Calculated properties

PBE predicts that ScInGaN3 in P3m1 (+1.5% uniaxial strain along [1-100]) has a lowest optical phonon at the zone centre (negative if imaginary) of 87.52 cm⁻¹.